Q: What does PBEsol give for tetragonal MgCu2GeTe4 (I-42m) (biaxially strained by +4.5% in the (001) plane)?
A: The strain energy is 18.51 meV per atom and the mean in-plane stress σ_∥ (positive = tensile) is 2.279 GPa.